DFT results

NbP2 (niobium diphosphide) in C2/m, monoclinic, +1.2% uniaxial strain along [010]
functional: r2SCAN
longest center-to-vertex distance in the P coordination polyhedron: 2.911 Å
⟨ε⊥⟩: -0.216 %

white P in P-1
functional: r²SCAN+D3(BJ)
longest center-to-vertex distance in the P coordination polyhedron: 2.195 Å

Ba2Zn4Bi3P in C222, orthorhombic
functional: r2SCAN
longest center-to-vertex distance in the P coordination polyhedron: 2.585 Å

Ga2Al2PAs3 in Fmm2, orthorhombic, -1.5% biaxial strain in the (001) plane
functional: r2SCAN
longest center-to-vertex distance in the P coordination polyhedron: 2.369 Å
strain perpendicular to the (001) plane: 1.348 %

AuPS2 in Pm, monoclinic, +1% biaxial strain in the (100) plane
functional: HSE06+D3
longest center-to-vertex distance in the P coordination polyhedron: 2.282 Å
strain perpendicular to the (100) plane: -0.806 %

Sr4NiPtCu2P4 in Imm2, +2% biaxial strain in the (001) plane
functional: r2SCAN
longest center-to-vertex distance in the P coordination polyhedron: 2.425 Å
strain perpendicular to the (001) plane: -1.042 %

B4PAsSb2 in Pmm2, orthorhombic
functional: HSE06
longest center-to-vertex distance in the P coordination polyhedron: 2.050 Å

KAu2PSe4 in I222, at 6 GPa
functional: HSE06
longest center-to-vertex distance in the P coordination polyhedron: 2.203 Å
relative volume change: -20.62 %

Li3PSe4 (lithium tetraselenophosphate) in Pmn21, orthorhombic
functional: r2SCAN
longest center-to-vertex distance in the P coordination polyhedron: 2.217 Å

AlB2PAs2 in Imm2, orthorhombic, at 10 GPa
functional: r2SCAN
longest center-to-vertex distance in the P coordination polyhedron: 1.937 Å
relative volume change: -7.045 %

POFCl2 in P21/c, monoclinic, at 4 GPa
functional: r²SCAN+D3(BJ)
longest center-to-vertex distance in the P coordination polyhedron: 1.531 Å
relative volume change: -18.47 %

Al6P5As in C222, orthorhombic, at 1 GPa
functional: r2SCAN
longest center-to-vertex distance in the P coordination polyhedron: 2.370 Å
relative volume change: -1.098 %

orthorhombic tungsten monophosphide, -1% uniaxial strain along [100]
functional: r2SCAN
longest center-to-vertex distance in the P coordination polyhedron: 2.781 Å
⟨ε⊥⟩: 0.278 %

GaAl2P3 in Imm2, at 8 GPa
functional: r2SCAN
longest center-to-vertex distance in the P coordination polyhedron: 2.309 Å
relative volume change: -7.302 %

GaAlB2P4 in Pm, monoclinic, -0.8% biaxial strain in the (100) plane
functional: HSE06
longest center-to-vertex distance in the P coordination polyhedron: 2.344 Å
strain perpendicular to the (100) plane: 0.347 %

Al5P2As2Sb in Imm2, at 4 GPa
functional: r2SCAN
longest center-to-vertex distance in the P coordination polyhedron: 2.367 Å
relative volume change: -4.620 %

InAlPAs in Pmm2
functional: r2SCAN
longest center-to-vertex distance in the P coordination polyhedron: 2.553 Å

NiSi2P3 in Imm2, orthorhombic
functional: r2SCAN
longest center-to-vertex distance in the P coordination polyhedron: 2.275 Å

Ga2AlN2P in Imm2, +1.6% biaxial strain in the (001) plane
functional: PBEsol
longest center-to-vertex distance in the P coordination polyhedron: 2.323 Å
strain perpendicular to the (001) plane: -1.789 %

Ag3PS4 (silver orthothiophosphate) in Pmn21, orthorhombic
functional: HSE06
longest center-to-vertex distance in the P coordination polyhedron: 2.064 Å

Ta2NbAsP2 in Amm2, orthorhombic, -3% uniaxial strain along [001]
functional: r2SCAN
longest center-to-vertex distance in the P coordination polyhedron: 2.547 Å
⟨ε⊥⟩: 0.820 %

In4NSbPAs in Cm, monoclinic, +1.5% uniaxial strain along [010]
functional: r2SCAN
longest center-to-vertex distance in the P coordination polyhedron: 2.595 Å
⟨ε⊥⟩: -0.431 %

InGaAl3P5 in Imm2, orthorhombic, +1% biaxial strain in the (001) plane
functional: r2SCAN
longest center-to-vertex distance in the P coordination polyhedron: 2.529 Å
strain perpendicular to the (001) plane: -0.992 %

Cs3RbAu2P2 in Pm, +1.5% biaxial strain in the (001) plane
functional: r2SCAN
longest center-to-vertex distance in the P coordination polyhedron: 2.401 Å